Compound & Space group & Functional & Remark & Alloy formation enthalpy from the I4/m parent compounds Ba$_2$CaTcO$_6$ and Sr$_2$CaTcO$_6$ [meV atom⁻¹] \\
\hline
BaSrCaTcO$_6$ & I-4, #82 & MS1 & doubtful: it includes the strain energy of another functional's geometry & 5.912 \\